Computed values

orthorhombic NaLuRhSb [No. 44] by SevenNet-0 (machine-learned potential) => bulk modulus 88 GPa
tetragonal Hf3Sc3Mn2Ru4 [No. 139] by MACE-MPA-0 (machine-learned potential) => bulk modulus 115 GPa